First-principles data

Crystal, System, Theory, Remark, Atomic s spin population ρ_s in the PAW sphere [electrons], p component of the local spin magnetization in the PAW sphere [electrons], d spin density integrated over the atom's PAW sphere [electrons]
amorphous InGaZnO4 of low density (4.75 g/cm³), "In atom (neighbours O at 2.09, 2.16, 2.18, 2.22, 2.24 and 2.35 Å; nearest metal Zn at 3.05 Å; 4.38 Å from the defect) at an O vacancy (charge +1; the missing O was bonded to 3 In; nearest metals In at 2.0 Å, In at 2.3 Å, In at 2.4 Å, Ga at 3.3 Å and Ga at 3.7 Å)", HSE06 on r²SCAN geometries, a learned potential made the glass; this form is never the stable one in HSE06, 0.001, -0.001, 0.000